At the LDA level, TiAuSi2 (P4/mmm) shows a density of states within about 0.2 eV of the Fermi level of 0.576 states/eV per atom and a mean Fermi velocity of 3.845 10⁵ m/s.
According to SevenNet-0 (machine-learned potential), Ca₄PSbO (I4mm) has a volume of 24.3 Å³ per atom.
At the HISS level, Al₄ScSb₄P (I-4) shows a theoretical band gap of 2.11 eV.
According to r²SCAN, copper germanium sulfide (Cu₂GeS₃) (Imm2) has a density of states within about 0.2 eV of the Fermi level of 0.063 states/eV per atom.
At the vdW-DF-cx level, Ba2IrO3 (Immm) shows a volume of 17.1 Å³ per atom.
According to GGA-PBEsol, Hg₂Be₂STe₃ (Pmm2) (-3% equibiaxial strain in (001)) has a volume of 24.8 Å³ per atom.
At the evGW0@r2SCAN level, GeSi2 (P-3m1) shows a theoretical band gap of 1.06 eV.
According to r²SCAN, V₃HfCo₄ (Im-3m) has a net moment of 0.91 μB per atom.
According to r²SCAN, NiIrLaCa (Amm2) has an energy of formation of -0.43 eV per atom.
According to PET-OMat-S (machine-learned potential), Ga₃AgCa (I-4m2) has a bulk modulus of 54 GPa.
According to PBEsol+D3, Bi₂Mg₂Sr (I4/mmm) has a theoretical band gap of 0.00 eV.
At the r²SCAN level, Zr4RuCu (Cmmm) (+0.5% biaxial strain in the (100) plane) shows a density of states within about 0.2 eV of the Fermi level of 0.597 states/eV per atom, an energy relative to the unstrained cell of 0.555 meV/atom and a mean in-plane stress, positive in tension of 0.954 GPa.
According to rMS-RPBEl, Pb₂Cd₂SSe₃ (P3m1) has a volume of 33.4 Å³ per atom.
At the r²SCAN level, Na4BrCl3 (Amm2) shows a highest zone-centre vibration of the computed cell of 216.7 cm⁻¹.
At the r2SCAN+D3(BJ) level, InAlSSe₂ (Cc) shows a volume of 26.1 Å³ per atom.
At the GGA-PBEsol level, Ir₆WZr (P-6m2) shows a density of states within about 0.2 eV of the Fermi level of 0.417 states/eV per atom, a shear modulus (Hill average) of 196.8 GPa, a Young's modulus (Hill average) of 494.6 GPa, an elastic constant C11 of 609.6 GPa, an elastic constant C12 of 204.1 GPa and an elastic constant C13 of 186.6 GPa.